Computed values

| crystal | symmetry | case | theory | remark | result |
|---|---|---|---|---|---|
| SnGe11 | Pmm2, No. 25 | neutral interstitial Li atom, 24-atom cell | PBEsol | - | density of states within about 0.4 eV of the Fermi level 0.207 states/eV per atom |
| gamma′-PtFe3N | - | substitutional C impurity at the N site, 25% C | LDA | - | density of states within about 0.4 eV of the Fermi level 1.154 states/eV per atom; spin polarisation near the Fermi level -18.77 %; net spin moment of the cell 26.05 μB; largest spin moment on one atom 1.942 μB |
| Zn2Pt3Mg3 | P6_3/mcm, No. 193 | - | GAM | - | density of states within about 0.4 eV of the Fermi level 0.374 states/eV per atom |
| NiPtCo4Fe6 | P4mm, No. 99 | substitutional Al impurity at the Co site (site 3 of 4), 12.5% Al | PBEsol | - | density of states within about 0.4 eV of the Fermi level 0.924 states/eV per atom; spin polarisation near the Fermi level -58.88 %; net spin moment of the cell 45.2 μB; largest spin moment on one atom 2.838 μB |
| In3Pd13 | Amm2, No. 38 | - | PBEsol | - | density of states within about 0.4 eV of the Fermi level 0.854 states/eV per atom |
| Au2RhSc | P4/mmm, No. 123 | - | PBEsol | - | density of states within about 0.4 eV of the Fermi level 0.178 states/eV per atom |
| Ir3Ta | R-3m, No. 166 | - | LDA | - | density of states within about 0.4 eV of the Fermi level 0.417 states/eV per atom |
| Zr4HfSe7Te3 | P3m1, No. 156 | substitutional Bi impurity at the Zr site (site 1 of 4), 8.33% Bi | SCAN+rVV10 | doubtful: the average over energy may be far from the value at the Fermi level itself, and can even change the other way | density of states within about 0.4 eV of the Fermi level 0.195 states/eV per atom |
| CrMo3 | Pm-3n, No. 223 | substitutional Co impurity at the Cr site, 1 in 8 | LDA | - | density of states within about 0.4 eV of the Fermi level 0.824 states/eV per atom |
| ReW3SSe7 | P1, No. 1 | substitutional Mo impurity at the W site (next to 2 S and 4 Se), 1 in 6 | optB88-vdW | doubtful: the cells may differ in a second way, such as a distortion that only some of them made, so their differences needn't come from the stated change | density of states within about 0.4 eV of the Fermi level 0.186 states/eV per atom |
| Pb3NiY5 | P6_3/mcm, No. 193 | - | r²SCAN | - | density of states within about 0.4 eV of the Fermi level 0.651 states/eV per atom |
| Hf3Zr3In | P63/m | Ge substituting for In, 1 in 4 | MS1 | - | density of states within about 0.4 eV of the Fermi level 0.960 states/eV per atom |
| CdI2-type PdTe2 | - | substitutional W impurity at the Pd site, 1 in 9 | HSE06 | doubtful: a missing or small moment may come from starting with too little spin, or none | density of states within about 0.4 eV of the Fermi level 0.443 states/eV per atom |
| HgSn5Se6 | C2/m, No. 12 | - | r²SCAN | - | density of states within about 0.4 eV of the Fermi level 0.237 states/eV per atom |
| SrRu2IrGa4 | R-3m | neutral Sr vacancy, 32-atom cell | HSE06 | - | density of states within about 0.4 eV of the Fermi level 0.439 states/eV per atom |
| LaIrNi2 | R3m | - | PBEsol | - | density of states within about 0.4 eV of the Fermi level 0.855 states/eV per atom |
| Pb3CdZr5 | P6_3/mcm, No. 193 | - | BEEF-vdW | - | density of states within about 0.4 eV of the Fermi level 0.817 states/eV per atom |
| Sc2C | P-3m1, No. 164 | substitutional Ir impurity at the Sc site, 1 in 18 | vdW-DF2 | - | density of states within about 0.4 eV of the Fermi level 0.770 states/eV per atom |
| Magnéli phase Ti5O9 | - | substitutional In impurity at the Ti site (site 1 of 6), 1 in 10 | HSE06 | - | density of states within about 0.4 eV of the Fermi level 0.064 states/eV per atom; spin polarisation near the Fermi level 69.17 %; net spin moment of the cell 3 μB; largest spin moment on one atom 0.525 μB |
| Ir4Cu3CaO12 | Im-3, No. 204 | - | PBEsol | - | density of states within about 0.4 eV of the Fermi level 0.690 states/eV per atom |
| NiZr3 | Cmcm, No. 63 | substitutional Zn impurity at the Ni site, 1 in 6 | LDA | - | density of states within about 0.4 eV of the Fermi level 1.139 states/eV per atom |
| Fe2YGe2 | I4/mmm, No. 139 | substitutional Ru impurity at the Fe site, 1 in 10 | PBEsol | doubtful | density of states within about 0.4 eV of the Fermi level 0.923 states/eV per atom; spin polarisation near the Fermi level -29.61 %; net spin moment of the cell 4.244 μB; largest spin moment on one atom 0.836 μB |
| Al4InY5 | P4/mmm, No. 123 | neutral Y vacancy (site 1 of 3), 40-atom cell | PBEsol | - | density of states within about 0.4 eV of the Fermi level 0.554 states/eV per atom |
| CuAuLi8 | I41/a | - | r²SCAN | - | density of states within about 0.4 eV of the Fermi level 0.342 states/eV per atom; energy of mixing from AuLi4 and CuLi4 in the I4/m structure 0.616 meV/atom |